DFT results

gaseous GaClI⁻, singlet, anion of: chloroiodogallium by ωB97X-D3(BJ) → Hirshfeld charge on the Ga atom -0.05 e, Hirshfeld charge on the Cl atom -0.45 e, Hirshfeld charge on the I atom -0.50 e